Calculated properties

Compound, Space group, Theory, Result
ordered Zn0.5Cd0.5Al1.5Ga0.5O4, No. 2, MACE-MPA-0 (machine-learned potential), shear modulus (VRH average) 80.20 GPa; Hill-averaged Young's modulus 209.9 GPa; highest phonon frequency at q = 0 for the cell used in the calculation 696.8 cm^-1; energy relative to the composition-weighted average of ZnCdGa4O8 and ZnCdAl4O8 in their C2/m forms 6.480 meV per atom; Poisson's ratio νH in the Hill approximation 0.308; polycrystalline longitudinal elastic wave velocity vl 7.533 km s⁻¹
BeZn4Se3Te2, No. 44, PET-OMat-S (machine-learned potential), shear modulus (VRH average) 27.78 GPa; Hill-averaged Young's modulus 70.85 GPa; Poisson's ratio νH in the Hill approximation 0.275; polycrystalline longitudinal elastic wave velocity vl 4.169 km s⁻¹; polycrystalline transverse sound velocity 2.322 km s⁻¹; Debye temperature ΘD from the average sound velocity 264.8 K